First-principles data

the surface reaction Ta(CH3)3(NH2)Cl2* → Ta(CH3)3Cl2* + NH2* on the N termination of ε-phase TaN(10-11) was studied in rev-vdW-DF2 (remark: the barrier may be too low, as DFT didn't follow the whole path), where its Ta-N distance in the transition state (breaking bond) equals 3.03 Å, its magnitude of the transition state's imaginary frequency (rigid slab) equals 25 cm-1, its net Bader charge on the adsorbate in the transition state equals -0.99 e and its zero-point correction to the forward barrier equals -0.03 eV.